Calculated properties

La$_4$BBrCl$_4$(010) surface [C2/m, monoclinic], 8.2 Å film by r²SCAN → average nearest-neighbour interatomic distance 2.709 Å, distance between the top and bottom atomic planes of the slab 6.822 Å, shortest nearest-neighbor distance 2.416 Å
Y$_2$CuSe(100) surface [Cmcm, orthorhombic], 11.6 Å film by r²SCAN → average nearest-neighbour interatomic distance 2.784 Å, distance between the top and bottom atomic planes of the slab 10.54 Å, shortest nearest-neighbor distance 2.635 Å
B11 TiAu [P4/nmm], (100) surface, 5.0 Å film by r²SCAN → average nearest-neighbour interatomic distance 2.690 Å, distance between the top and bottom atomic planes of the slab 3.371 Å, shortest nearest-neighbor distance 2.666 Å
BaMnFeP2, (100) film, about 8 Å thick, with Co for the outermost Mn by PBEsol → average nearest-neighbour interatomic distance 2.375 Å, vertical distance between the top and bottom atoms 6.143 Å, substituent–host nearest-neighbor distance in the film 2.111 Å
Sb$_6$SSe$_3$Te$_5$ [Cm, monoclinic], 2D slab, 1 layer by HSE06+D3 → average nearest-neighbour interatomic distance 2.799 Å, vertical distance between the top and bottom atoms 7.343 Å, a-axis lattice constant 4.121 Å, unit-cell parameter b 21.56 Å
Fe$_2$Co(110) surface [I4/mmm, tetragonal], 5.9 Å film by r²SCAN → average nearest-neighbour interatomic distance 2.414 Å, distance between the top and bottom atomic planes of the slab 4.017 Å, shortest nearest-neighbor distance 2.389 Å
PaCl$_4$(110) surface [I4$_1$/amd, tetragonal], 8.8 Å film by PBEsol → average nearest-neighbour interatomic distance 2.614 Å, distance between the top and bottom atomic planes of the slab 8.959 Å, shortest nearest-neighbor distance 2.488 Å
CaScPt2Ga2 [P-3m1], (11-20) surface, 8.7 Å film by r²SCAN → average nearest-neighbour interatomic distance 2.632 Å, distance between the top and bottom atomic planes of the slab 6.809 Å, shortest nearest-neighbor distance 2.463 Å